{"formula": "RbVI3", "sg": "P63/mmc", "xc": "HSE06", "remark": "not the ground state", "ΔE_f [eV atom⁻¹]": -1.41}
{"formula": "tetragonal PtLi2In", "sg": "P4/mmm", "xc": "MACE-MPA-0 (machine-learned potential)", "ΔE_f [eV atom⁻¹]": -0.51}
{"formula": "monoclinic Li5TaO5", "sg": "C2/m", "xc": "vdW-DF2", "ΔE_f [eV atom⁻¹]": -2.71}
{"formula": "tetragonal In2GaAlN4", "sg": "I-4", "xc": "LDA", "remark": "doubtful: it includes the strain energy of another functional's geometry", "ΔE_f [eV atom⁻¹]": -0.70}
{"formula": "trigonal La2AgGa3", "sg": "P3m1", "xc": "PBEsol+SOC", "remark": "doubtful: it includes the strain energy of another functional's geometry", "ΔE_f [eV atom⁻¹]": -0.58}
{"formula": "orthorhombic InAl2NAs2", "sg": "Imm2", "xc": "LAK", "remark": "doubtful: it includes the strain energy of another functional's geometry", "ΔE_f [eV atom⁻¹]": -0.57}
{"formula": "monoclinic Sr4GeSeI2", "sg": "P2/m", "xc": "AM05", "ΔE_f [eV atom⁻¹]": -1.38}
{"formula": "tetragonal LaYPd2", "sg": "P4/mmm", "xc": "PET-OMat-S (machine-learned potential)", "ΔE_f [eV atom⁻¹]": -0.81}
{"formula": "Ti3Nb", "sg": "Amm2", "xc": "HSE06", "remark": "doubtful: it includes the strain energy of another functional's geometry", "ΔE_f [eV atom⁻¹]": 0.09}
{"formula": "rhombohedral Ti3MoC4", "sg": "R-3m", "xc": "r2SCAN-L", "ΔE_f [eV atom⁻¹]": -0.78}
{"formula": "rhombohedral Ga5P3Sb2", "sg": "R3m", "xc": "HSE06", "remark": "doubtful: it includes the strain energy of another functional's geometry", "ΔE_f [eV atom⁻¹]": -0.32}
{"formula": "NbFeCoSi", "sg": "F-43m", "xc": "HSE06", "ΔE_f [eV atom⁻¹]": -0.29}